DFT results

1. clean Si0.75Ge0.25(001)-(2×1) strained to Si (−1.0%), reaction BH3(g) → BH2* + H* (dissociative adsorption; BH2 goes to the Ge atom and H to the Si atom) at the two atoms of one dimer (bare Si and bare Ge), 2.36 nm² cell: r²SCAN+rVV10 (remark: one random arrangement of the alloy; other bonds change too) length of the new B-Ge bond in the product 1.98 Å, length of the new H-Si bond in the product 1.50 Å
2. clean Si(001)-2×1, reaction BH3(g) → BH2* + H* (dissociative adsorption) at neighbouring atoms of two dimers in one row (bare Ge and bare Ge), 2.36 nm² cell: r²SCAN+rVV10 length of the new B-Ge bond in the product 2.00 Å, length of the new H-Ge bond in the product 1.54 Å
3. 2×2 adatom structure of clean Ge(111), reaction BH3(g) → BH2* + H* (dissociative adsorption; BH2 goes to the Ge rest atom and H to the Ge adatom) at an adatom and the nearest rest atom (bare Ge and bare Ge), 1.66 nm² cell: r²SCAN+rVV10 (remark: other bonds change too) length of the new B-Ge bond in the product 2.01 Å, length of the new H-Ge bond in the product 1.55 Å